MS1 predicts that intermetallic CaZr₂Ag₂ (space group I4/mmm, No. 139) has a heat of formation of 0.01 eV atom⁻¹.
HSE predicts that CrRh4CuGa2 (space group P4/mmm) has a heat of formation of -0.62 eV atom⁻¹.
LAK gives Ag₂HfAs₂ (silver hafnium arsenide) (space group P-3m1, No. 164) (remark: doubtful: it includes the strain energy of another functional's geometry) a heat of formation of -0.27 eV atom⁻¹.
RPA@r²SCAN predicts that intermetallic TaNi₂ (space group I4/mmm, No. 139) has a heat of formation of -0.29 eV atom⁻¹.